Computed values

1. NiAl (Pm-3m), in shear on (001) along [100], other stresses relaxed: r2SCAN G (small strain) 133 GPa